Calculated properties

Conduction-band electrons in rhombohedral Sr3Nb2O8 (strontium niobium oxide) [R-3m] was studied in HSE06 with spin–orbit coupling, where its peak τ-scaled power factor σS²/τ at 300 K equals 2.8 ×10¹⁰ W/(m K² s), its peak τ-scaled power factor σS²/τ at 600 K equals 8.0 ×10¹⁰ W/(m K² s) and its peak τ-scaled power factor σS²/τ at 900 K equals 15 ×10¹⁰ W/(m K² s).

Within HSE06 with spin–orbit coupling, holes in trigonal CaAlSiH [P3m1] is found to have a highest power factor normalised by the relaxation time at 300 K with a Seebeck coefficient of magnitude no less than 100 microvolts per K of 2.8 ×10¹⁰ W/(m K² s) and a highest power factor normalised by the relaxation time at 600 K with a Seebeck coefficient of magnitude no less than 100 microvolts per K of 12 ×10¹⁰ W/(m K² s).

Within r2SCAN with spin–orbit coupling, conduction-band electrons in kesterite Cu2ZnSiSe4 is found to have a highest power factor normalised by the relaxation time at 300 K with a Seebeck coefficient of magnitude no less than 100 microvolts per K of 1.4 ×10¹⁰ W/(m K² s) and a highest power factor normalised by the relaxation time at 600 K with a Seebeck coefficient of magnitude no less than 100 microvolts per K of 4.0 ×10¹⁰ W/(m K² s).

Holes in scheelite-type YTaO4 was studied in HSE06 with spin–orbit coupling, where its peak τ-scaled power factor σS²/τ at 300 K equals 23 ×10¹⁰ W/(m K² s), its peak τ-scaled power factor σS²/τ at 600 K equals 37 ×10¹⁰ W/(m K² s) and its peak τ-scaled power factor σS²/τ at 900 K equals 39 ×10¹⁰ W/(m K² s).

Within HSE, holes in trigonal HoH3 (holmium hydride) [P-3c1] is found to have a peak τ-scaled power factor σS²/τ at 300 K of 2.4 ×10¹⁰ W/(m K² s), a peak τ-scaled power factor σS²/τ at 600 K of 6.8 ×10¹⁰ W/(m K² s) and a peak τ-scaled power factor σS²/τ at 900 K of 12 ×10¹⁰ W/(m K² s).

Within r2SCAN with spin–orbit coupling, electrons in BiAsO4 [I41/a] is found to have a peak τ-scaled power factor σS²/τ at 300 K of 14 ×10¹⁰ W/(m K² s), a peak τ-scaled power factor σS²/τ at 600 K of 33 ×10¹⁰ W/(m K² s) and a peak τ-scaled power factor σS²/τ at 900 K of 46 ×10¹⁰ W/(m K² s).

Within HSE06 with spin–orbit coupling, holes in cubic ordered Mg0.75Hg0.25Se [P-43m] is found to have a highest power factor normalised by the relaxation time at 300 K with a Seebeck coefficient of magnitude no less than 100 microvolts per K of 9.9 ×10¹⁰ W/(m K² s).

Within HSE06 with spin–orbit coupling, conduction-band electrons in tetragonal CuGa3As2Te2 [P-4m2] is found to have a peak τ-scaled power factor σS²/τ at 300 K of 5.9 ×10¹⁰ W/(m K² s), a peak τ-scaled power factor σS²/τ at 600 K of 24 ×10¹⁰ W/(m K² s) and a peak τ-scaled power factor σS²/τ at 900 K of 51 ×10¹⁰ W/(m K² s).

Within r2SCAN with spin–orbit coupling, holes in Ga3O3(PO4) [R3m] is found to have a peak τ-scaled power factor σS²/τ at 300 K of 25 ×10¹⁰ W/(m K² s), a peak τ-scaled power factor σS²/τ at 600 K of 36 ×10¹⁰ W/(m K² s) and a peak τ-scaled power factor σS²/τ at 900 K of 36 ×10¹⁰ W/(m K² s).

Holes in m-MgB12C2 was studied in r2SCAN with spin–orbit coupling, where its highest power factor normalised by the relaxation time at 300 K with a Seebeck coefficient of magnitude no less than 100 microvolts per K equals 20 ×10¹⁰ W/(m K² s).

Holes in cubic BiIrS (bismuth iridium sulfide) [P2_13] was studied in r2SCAN with spin–orbit coupling (remark: The undoped crystal's own electrons and holes change the coefficient by 10 μV/K or more up to 10¹⁹ per cm³ at 900 K, and the second set's often at heavier doping and lower temperature too. Those values hang on the gap, and on giving electrons and holes the same relaxation time. r2SCAN usually makes a gap too narrow. HSE06 gives these bands a gap of 1.20 eV), where its peak τ-scaled power factor σS²/τ at 300 K equals 16 ×10¹⁰ W/(m K² s), its peak τ-scaled power factor σS²/τ at 600 K equals 37 ×10¹⁰ W/(m K² s) and its peak τ-scaled power factor σS²/τ at 900 K equals 50 ×10¹⁰ W/(m K² s).

Electrons in BaAu2SnS4 [I222] was studied in HSE06 with spin–orbit coupling, where its highest power factor normalised by the relaxation time at 300 K with a Seebeck coefficient of magnitude no less than 100 microvolts per K equals 2.5 ×10¹⁰ W/(m K² s) and its highest power factor normalised by the relaxation time at 600 K with a Seebeck coefficient of magnitude no less than 100 microvolts per K equals 6.6 ×10¹⁰ W/(m K² s).

Within HSE06 with spin–orbit coupling, electrons in CuAl3Se5 [P1] is found to have a peak τ-scaled power factor σS²/τ at 300 K of 8.2 ×10¹⁰ W/(m K² s), a peak τ-scaled power factor σS²/τ at 600 K of 25 ×10¹⁰ W/(m K² s) and a peak τ-scaled power factor σS²/τ at 900 K of 42 ×10¹⁰ W/(m K² s).

Conduction-band electrons in trigonal CaVSbO6 [P-31c] was studied in r2SCAN with spin–orbit coupling, where its peak τ-scaled power factor σS²/τ at 300 K equals 8.7 ×10¹⁰ W/(m K² s), its peak τ-scaled power factor σS²/τ at 600 K equals 16 ×10¹⁰ W/(m K² s) and its peak τ-scaled power factor σS²/τ at 900 K equals 21 ×10¹⁰ W/(m K² s).

Within HSE06 with spin–orbit coupling, holes in La2Sn2O7 pyrochlore is found to have a peak τ-scaled power factor σS²/τ at 300 K of 19 ×10¹⁰ W/(m K² s), a peak τ-scaled power factor σS²/τ at 600 K of 39 ×10¹⁰ W/(m K² s) and a peak τ-scaled power factor σS²/τ at 900 K of 45 ×10¹⁰ W/(m K² s).

Within r2SCAN with spin–orbit coupling, conduction-band electrons in rhombohedral ordered Ba0.5Ca0.5Te [R-3m] is found to have a peak τ-scaled power factor σS²/τ at 300 K of 10 ×10¹⁰ W/(m K² s), a peak τ-scaled power factor σS²/τ at 600 K of 29 ×10¹⁰ W/(m K² s) and a peak τ-scaled power factor σS²/τ at 900 K of 52 ×10¹⁰ W/(m K² s).